CdGe$_2$Li$_2$Si (R3m), Ge$_\text{Si}^{0}$, 24-atom cell, from the pure elements / r2SCAN (remark: doubtful: it includes the strain energy of another functional's geometry) / defect formation energy -0.3 eV
Sb$_6$Se$_4$Te$_5$ (P1), Se$_\text{Te}^{0}$ (site 5 of 5), 30-atom cell, from the pure elements / PBE+D3(BJ) / defect formation energy -0.4 eV
ordered AlP$_{0.6}$Sb$_{0.4}$ (R3m), Al$_\text{Sb}^{0}$ (site 2 of 2), 40-atom cell, from the pure elements / MACE-MPA-0 (machine-learned potential) / defect formation energy 1.5 eV
AgBaBi (P6$_3$/mmc), V$_\text{Ag}^{0}$, 24-atom cell, from the pure elements / PBEsol / defect formation energy 0.5 eV
niobium diselenide (NbSe$_2$) (P6$_3$/mmc), Nb$_\text{i}^{0}$, 36-atom cell, Nb-rich / vdW-DF-C09 (remark: doubtful: it includes the strain energy of another functional's geometry) / defect formation energy -0.3 eV
CdZn3S2Se2 (Cmm2), neutral Zn-on-Cd antisite, 32-atom cell, from the pure elements / PBEsol / defect formation energy -0.4 eV
Pt$_2$SSe$_2$Te (P3m1), V$_\text{Pt}^{0}$ (next to 3 S and 3 Te), 24-atom cell, from the pure elements / PBE+D3(BJ) (remark: doubtful: it relaxed to a cell whose proportions differ from the given one's by over 8%) / defect formation energy 2.3 eV
GeSb2Te4 (R-3m), neutral Sb vacancy, 28-atom cell, from the pure elements / PET-OMat-S (machine-learned potential) / defect formation energy 0.3 eV